Calculated properties

Sc2TiO5 in Cmc21
functional: r2SCAN
elastic stiffness constant C44: 87.7 GPa
elastic stiffness constant C55: 85.9 GPa
elastic stiffness constant C66: 35.8 GPa

Ga2AlAsTe3 in Cm
functional: r²SCAN+rVV10 and r²SCAN
elastic stiffness constant C11: 95.5 GPa
elastic stiffness constant C12: 13.4 GPa
elastic stiffness constant C13: 23.0 GPa
elastic stiffness constant C22: 95.1 GPa
elastic stiffness constant C23: 26.3 GPa
elastic stiffness constant C33: 79.0 GPa

MgGaVO4 in P4122
functional: r²SCAN+U and HSE06
elastic stiffness constant C11: 348 GPa
elastic stiffness constant C12: 99.0 GPa
elastic stiffness constant C13: 140 GPa
elastic stiffness constant C33: 287 GPa
elastic stiffness constant C44: 103 GPa
elastic stiffness constant C66: 74.5 GPa

TiAl2O5 in Cmc21, no. 36
functional: r2SCAN
elastic stiffness constant C11: 375 GPa
elastic stiffness constant C12: 169 GPa
elastic stiffness constant C13: 153 GPa
elastic stiffness constant C22: 360 GPa
elastic stiffness constant C23: 92.1 GPa
elastic stiffness constant C33: 351 GPa

Cu2ZnSiSe2S2 in C2
functional: r2SCAN
elastic stiffness constant C11: 125 GPa
elastic stiffness constant C12: 65.7 GPa
elastic stiffness constant C13: 49.6 GPa
elastic stiffness constant C22: 109 GPa
elastic stiffness constant C23: 65.3 GPa
elastic stiffness constant C33: 123 GPa

HgTl2SiSe4 in I-42m, no. 121
functional: r²SCAN+rVV10 and r²SCAN
elastic stiffness constant C11: 48.5 GPa
elastic stiffness constant C12: 23.1 GPa
elastic stiffness constant C13: 19.8 GPa
elastic stiffness constant C33: 80.5 GPa
elastic stiffness constant C44: 10.3 GPa
elastic stiffness constant C66: 10.6 GPa

LaBi3Ti3O12 in Pc
functional: r2SCAN
elastic stiffness constant C44: 61.1 GPa
elastic stiffness constant C55: 62.0 GPa
elastic stiffness constant C66: 68.1 GPa
elastic stiffness constant C15: -8.9 GPa
elastic stiffness constant C25: 5.8 GPa
elastic stiffness constant C35: -4.0 GPa

Be3ZnKF9 in P-6c2, no. 188
functional: r2SCAN
elastic stiffness constant C11: 84.2 GPa
elastic stiffness constant C12: 33.6 GPa
elastic stiffness constant C13: 39.1 GPa
elastic stiffness constant C33: 86.6 GPa
elastic stiffness constant C44: 23.3 GPa

Ga2Te2Se in Cc
functional: r²SCAN+rVV10 and r²SCAN
elastic stiffness constant C11: 50.0 GPa
elastic stiffness constant C12: 23.2 GPa
elastic stiffness constant C13: 11.5 GPa
elastic stiffness constant C22: 68.7 GPa
elastic stiffness constant C23: 14.6 GPa
elastic stiffness constant C33: 96.1 GPa

BaMo2O11Se2 in Cmc21, no. 36
functional: r2SCAN
elastic stiffness constant C11: 147 GPa
elastic stiffness constant C12: 49.6 GPa
elastic stiffness constant C13: 50.2 GPa
elastic stiffness constant C22: 64.7 GPa
elastic stiffness constant C23: 29.3 GPa
elastic stiffness constant C33: 68.5 GPa

KNO2 in Cm, no. 8
functional: r2SCAN
elastic stiffness constant C11: 20.9 GPa
elastic stiffness constant C12: 6.0 GPa
elastic stiffness constant C13: 15.4 GPa
elastic stiffness constant C22: 39.0 GPa
elastic stiffness constant C23: 22.6 GPa
elastic stiffness constant C33: 27.4 GPa

alpha-Al2SrO4
functional: r2SCAN
elastic stiffness constant C44: 53.2 GPa
elastic stiffness constant C55: 60.4 GPa
elastic stiffness constant C66: 42.2 GPa
elastic stiffness constant C15: 7.9 GPa
elastic stiffness constant C25: -4.9 GPa
elastic stiffness constant C35: -0.3 GPa

C4H4Li2O6 in C2221, no. 20
functional: r²SCAN+rVV10 and r²SCAN
elastic stiffness constant C44: 8.1 GPa
elastic stiffness constant C55: 20.5 GPa
elastic stiffness constant C66: 14.9 GPa

YGd7O12 in I212121, no. 24
functional: r²SCAN and HSE06
elastic stiffness constant C44: 67.5 GPa
elastic stiffness constant C55: 67.5 GPa
elastic stiffness constant C66: 68.0 GPa

NiCO4 in P21, no. 4
functional: r²SCAN+U and HSE06
elastic stiffness constant C44: 32.2 GPa
elastic stiffness constant C55: 28.2 GPa
elastic stiffness constant C66: 22.4 GPa
elastic stiffness constant C15: 0.3 GPa
elastic stiffness constant C25: 9.3 GPa
elastic stiffness constant C35: -7.0 GPa

Al2Fe3Si3O12 in Cc, no. 9
functional: r²SCAN+U and HSE06
elastic stiffness constant C46: 0.2 GPa

Au3P11 in Cm, no. 8
functional: r2SCAN
elastic stiffness constant C11: 203 GPa
elastic stiffness constant C12: 19.8 GPa
elastic stiffness constant C13: 49.1 GPa
elastic stiffness constant C22: 109 GPa
elastic stiffness constant C23: 43.3 GPa
elastic stiffness constant C33: 104 GPa

ordered Cd0.75Zn0.25S in P-43m, no. 215
functional: r2SCAN
elastic stiffness constant C11: 80.1 GPa
elastic stiffness constant C12: 56.9 GPa
elastic stiffness constant C44: 29.7 GPa

wurtzstannite ZnCu2SiSe4
functional: r2SCAN
elastic stiffness constant C44: 26.9 GPa
elastic stiffness constant C55: 26.4 GPa
elastic stiffness constant C66: 29.3 GPa

K3VO10S2 in P21, no. 4
functional: r2SCAN
elastic stiffness constant C11: 47.0 GPa
elastic stiffness constant C12: 13.6 GPa
elastic stiffness constant C13: 13.6 GPa
elastic stiffness constant C22: 43.5 GPa
elastic stiffness constant C23: 12.6 GPa
elastic stiffness constant C33: 43.1 GPa

SrOHCl in P63mc, no. 186
functional: r2SCAN
elastic stiffness constant C11: 71.6 GPa
elastic stiffness constant C12: 32.9 GPa
elastic stiffness constant C13: 23.0 GPa
elastic stiffness constant C33: 61.3 GPa
elastic stiffness constant C44: 14.1 GPa

Zn2P2S7 in C2
functional: r2SCAN
elastic stiffness constant C46: 2.8 GPa

AgCaSb in P63mc, no. 186
functional: r²SCAN+rVV10 and r²SCAN
elastic stiffness constant C11: 116 GPa
elastic stiffness constant C12: 56.9 GPa
elastic stiffness constant C13: 29.6 GPa
elastic stiffness constant C33: 80.5 GPa
elastic stiffness constant C44: 37.7 GPa

SrZnAsO5H in P212121, no. 19
functional: r2SCAN
elastic stiffness constant C44: 33.4 GPa
elastic stiffness constant C55: 35.3 GPa
elastic stiffness constant C66: 46.7 GPa

FeLiP2O7 in P21, no. 4
functional: r²SCAN+U and HSE06
elastic stiffness constant C44: 55.9 GPa
elastic stiffness constant C55: 41.4 GPa
elastic stiffness constant C66: 60.1 GPa
elastic stiffness constant C15: -27.1 GPa
elastic stiffness constant C25: -22.5 GPa
elastic stiffness constant C35: -22.4 GPa

ScYBa2O5 in Cmc21, no. 36
functional: r2SCAN
elastic stiffness constant C11: 169 GPa
elastic stiffness constant C12: 69.6 GPa
elastic stiffness constant C13: 34.3 GPa
elastic stiffness constant C22: 209 GPa
elastic stiffness constant C23: 81.6 GPa
elastic stiffness constant C33: 64.0 GPa

Bi4AgF13 in I-4, no. 82
functional: r2SCAN
elastic stiffness constant C16: 2.9 GPa

EuLi2GeS4 in I-42m, no. 121
functional: r²SCAN and HSE06
elastic stiffness constant C11: 91.5 GPa
elastic stiffness constant C12: 27.0 GPa
elastic stiffness constant C13: 30.3 GPa
elastic stiffness constant C33: 57.9 GPa
elastic stiffness constant C44: 27.8 GPa
elastic stiffness constant C66: 29.4 GPa

AlAgP2S6 in C2, no. 5
functional: r²SCAN+rVV10 and r²SCAN
elastic stiffness constant C44: 7.2 GPa
elastic stiffness constant C55: 8.4 GPa
elastic stiffness constant C66: 39.3 GPa
elastic stiffness constant C15: 0.5 GPa
elastic stiffness constant C25: -1.1 GPa
elastic stiffness constant C35: -0.3 GPa

orthorhombic epsilon-Ga2O3
functional: r2SCAN
elastic stiffness constant C11: 341 GPa
elastic stiffness constant C12: 167 GPa
elastic stiffness constant C13: 139 GPa
elastic stiffness constant C22: 297 GPa
elastic stiffness constant C23: 138 GPa
elastic stiffness constant C33: 302 GPa

C9H20Br5N in I-4, no. 82
functional: r²SCAN+rVV10 and r²SCAN
elastic stiffness constant C16: 0.7 GPa

chalcopyrite Ga0.5Al0.5P
functional: r2SCAN
elastic stiffness constant C11: 140 GPa
elastic stiffness constant C12: 64.3 GPa
elastic stiffness constant C13: 64.4 GPa
elastic stiffness constant C33: 140 GPa
elastic stiffness constant C44: 69.6 GPa
elastic stiffness constant C66: 69.3 GPa